{"formula": "CoNiCu", "sg": "P3m1", "case": "Fe substituting for Co, 25% Fe", "xc": "DFT-PBE", "a [Å]": 2.509, "cell length c [Å]": 6.227, "avg. dopant–NN distance (12 neighbors) [Å]": 2.517, "relative variation of the volume per atom [%]": 0.794}